At the DFT-PBEsol level, Au₃VTe₄ (gold vanadium telluride) (space group P4̄3m, No. 215) (remark: without LO-TO splitting) shows a top zone-centre optical mode of 240 cm^-1.
At the hybrid DFT (HSE06) level, intermetallic NbPd₂Pt (space group P4/mmm, No. 123) shows a C13 of 179.4 GPa, a C33 of 297.9 GPa, a C44 of 67.86 GPa, a Poisson's ratio νH in the Hill approximation of 0.356, a polycrystalline longitudinal sound velocity of 4.927 km/s and a speed of sound (shear waves, polycrystal) of 2.329 km/s.
According to PET-OMAD-S (machine-learned potential), In₄Ga₃N₇ (indium gallium nitride) (space group R3m, No. 160) has a formation enthalpy of -0.20 eV per atom.
According to rVV10, L1₂-ordered Pt₃Ag (-1.6% uniaxial strain along [001]) (remark: doubtful) has an average DOS within approximately ±0.2 eV of the Fermi level of 0.995 states/eV per atom.
According to sX-LDA, HfSeTe (space group P3m1) has an average volume per atom of 26.0 Å^3/atom.
At the DFT (r2SCAN) level, RbScS₂O₈ (space group P3̄m1, No. 164) (remark: doubtful) shows a CBM effective mass of 1.33 m_0.
At the DFT (r2SCAN) level, GaAl3AsSb3 (space group R3m) shows a formation enthalpy of -0.32 eV per atom.
According to DFT (r2SCAN), CaZrN₂ (calcium zirconium nitride) (space group R3̄m, No. 166) has a ρ_calc of 4.961 g/cc, a mean NN distance of 2.318 Å, a lattice parameter a of 3.314 Å, a unit cell dimension c of 16.82 Å and an average distance from the Zr site to its 6 nearest neighbors of 2.259 Å.
According to r2SCAN+rVV10, Si₃Ge₂Sn (space group I4̄m2, No. 119) (at 1 GPa) has an average volume per atom of 22.7 Å^3/atom.
According to hybrid DFT (HSE06), intermetallic TaRuBi (space group F4̄3m, No. 216) has a calculated band-gap energy of 1.25 eV.
According to DFT (r2SCAN), TiNb5 (space group Cmmm) (at 7.5 GPa) has a distance from Ti to its farthest first-shell neighbor of 2.837 Å and a (V − V0)/V0 of -4.193 %.
According to PET-OMat-S (machine-learned potential), Ga₂AlPN₂ (space group P3m1, No. 156) has a C44 of 61.31 GPa, a Poisson's ratio νH in the Hill approximation of 0.258, a hardness (Vickers, empirical estimate) of 10.08 GPa, a polycrystalline longitudinal sound velocity of 6.847 km/s, a speed of sound (shear waves, polycrystal) of 3.913 km/s and an elastic Debye temperature θD of 533.2 K.